HfSnSe2Te2 (P-3m1) by MS-B86bl -> density of states N(E) averaged over approximately EF ± 0.4 eV 0.169 states/eV per atom
CaRhSi (P4/nmm), (100) surface, 14.3 Å film by r²SCAN -> average nearest-neighbor distance ⟨dNN⟩ 2.557 Å, extent of the slab's atomic coordinates along the surface normal 13.07 Å, minimum interatomic distance 2.324 Å
CdZn7S7Se (No. 6), neutral sulfur vacancy (V_S) (site 7 of 7), supercell of 32 atoms by HSE06 -> computed maximum bandgap in the neighbourhood of the Fermi energy 2.217 eV, computed E_gap (HOMO-LUMO) 2.217 eV
LaAuSn (F-43m), (110) surface, 12.2 Å film by TASK -> computed E_gap 0.00 eV
CsCl-type CoGa by MS2 -> density of states N(E) averaged over approximately EF ± 0.4 eV 0.586 states/eV per atom
InGa2P3 (C2/m), (100) surface, 17.9 Å film by HSE06 -> surface energy 0.80 J/m2
Ta5Ru6Pt (Immm), (001) surface, 12.7 Å film by r²SCAN+SOC (remark: doubtful: it includes the strain energy of another functional's geometry) -> surface energy 2.89 J/m2
2H-niobium disulphide (No. 194), indium incorporated on the niobium sublattice (In_Nb), site fraction 1/8 by rVV10 -> density of states N(E) averaged over approximately EF ± 0.4 eV 0.636 states/eV per atom
Sn3PtS7Te (R3m), Cr substituting for Pt, 1 in 4 by r²SCAN -> energy of substitution -0.97 eV
KAgF5, (100) slab, thickness: approx. 13 Å, indexing: ordered cell by r²SCAN -> density of states N(E) averaged over approximately EF ± 0.2 eV 0.068 states/eV per atom
Sc3NiAu2 (No. 164), platinum incorporated on the gold sublattice (Pt_Au) (site 3 of 3), x_Pt = 25% by HISS -> density of states N(E) averaged over approximately EF ± 0.4 eV 0.491 states/eV per atom
MnZnTi2O6 (No. 146) by N12 -> maximum local spin moment 4.284 μ_B
TiCrGa6 (P4/mmm) by PBEsol -> volume 14.8 Å³/atom
CuAlSSe (No. 9) by HSE06 -> lattice parameter a 7.760 Å, b-axis length 7.761 Å, lattice parameter c 6.597 Å, calculated density 4.136 g/cm³, average nearest-neighbor distance ⟨dNN⟩ 2.313 Å, angle between the a and c axes of the conventional cell 125.5 deg
MgZr2In (No. 123), zinc incorporated on the magnesium sublattice (Zn_Mg), site fraction 1/8 by LDA -> density of states N(E) averaged over approximately EF ± 0.4 eV 0.844 states/eV per atom
Ta5NbMo6 (No. 71), neutral boron in an interstitial position (B_i), supercell of 24 atoms by r²SCAN+SOC -> density of states N(E) averaged over approximately EF ± 0.4 eV 0.622 states/eV per atom
MoPt3Cu2(110) (No. 123), 11.7 Å thick film by HISS -> computed E_gap 0.00 eV
RbKAuAs (No. 40), cadmium incorporated on the gold sublattice (Cd_Au), site fraction 1/8 by Hartree-Fock (remark: doubtful: the k-mesh, or the interpolation on it, may be too coarse) -> M_tot per cell 1 μ_B, maximum local spin moment 0.085 μ_B
TlHF2, (100) slab, approximately 9 Å thick, indexed in the ordered unit cell, with Br on the outermost F sites by r²SCAN -> E_vac − E_CBM 4.67 eV
CoO8Cl2, bromine incorporated on the chlorine sublattice (Br_Cl) in a sheet, site fraction 1/6 by HSE12s (remark: doubtful) -> valence band maximum below the vacuum level 10.22 eV
CdHg4SeS3Te (C222) by PET-OMat-S (machine-learned potential) -> formation energy per atom -0.22 eV per atom
Pb4Ti2ZrSnO12 (No. 42) by r²SCAN -> formation energy per atom -2.34 eV per atom
hafnium monosulfide (HfS) (No. 109), (110) facet, 3.6 Å thick film by r²SCAN -> average nearest-neighbor distance ⟨dNN⟩ 2.527 Å, extent of the slab's atomic coordinates along the surface normal 2.698 Å, minimum interatomic distance 2.496 Å
L12 zirconium trialuminide (No. 221), lutetium incorporated on the zirconium sublattice (Lu_Zr), site fraction 1/8 by r²SCAN -> lattice parameter a 4.092 Å, mean distance between the dopant and its 12 nearest neighbours 2.904 Å, relative variation of the volume per atom 0.694 %